DFT results

## WPt3 (Cm)
r²SCAN results
B0: 302 GPa